Simulation summary

compound  case  functional  remark  total energy relative to the ferroelectric orthorhombic phase (Pca21) [meV per formula unit]
ZrO<sub>2</sub> with the monoclinic P21/c structure, Tb acceptors on 12.5% of the cation sublattice, O-site vacancies (3.12%) providing charge compensation  zero stress, one Zr<sub>28</sub>Tb<sub>4</sub>O<sub>62</sub> special quasirandom structure (SQS)  r²SCAN  not checked against measurements; a more distorted form of the stress-free polar phase is lower  -39.2